(111)-oriented silicon in which every top surface atom carries one H atom, etch step (*Si)GeF3 + H2O(g) → *SiH + GeF3(OH)(g) (H2O breaking the last Ge-Si back bond), 1.15 nm² supercell; r2SCAN+rVV10 (remark: its k-points omit Γ, so the gap may be too wide); highest occupied level of the slab (before the step, relative to vacuum): -5.98 eV; lowest unoccupied level of the slab (before the step, relative to vacuum): -4.55 eV; highest occupied level of the slab (after the step, with any gaseous product gone, relative to vacuum): -5.05 eV
amorphous SiO₂ surface with 1.4 free OH/nm², etch step (*O)3Si(OH) + H2O(g) → (*O)2Si(OH)2 + *OH (H2O breaking the Si-O back bond), at the Si atom initially coordinated to four O atoms at 1.62, 1.64, 1.64 and 1.66 Å, breaking the 1.66 Å bond, 1.45 nm² supercell; r2SCAN+rVV10 (remark: one patch of a glass that a learned potential made; one site of one small amorphous model; the surface is metastable, as it has a lower form); highest occupied level of the slab (before the step, relative to vacuum): -8.00 eV; lowest unoccupied level of the slab (before the step, relative to vacuum): -2.21 eV
β-Si3N4(0001) with 6.0 NH2 and 6.0 NH per nm², etch step (*N)2(*NH)SiBr + HF(g) → (*N)2(*NH)SiF + HBr(g) (HF replacing Br), 1.50 nm² cell; r2SCAN+rVV10; highest occupied level of the slab (after the step, with any gaseous product gone, relative to vacuum): -4.42 eV; lowest unoccupied level of the slab (after the step, with any gaseous product gone, relative to vacuum): -0.57 eV; change in the cell's outward dipole (after the step, with any gaseous product gone, from the surface before the step): 0.12 e Å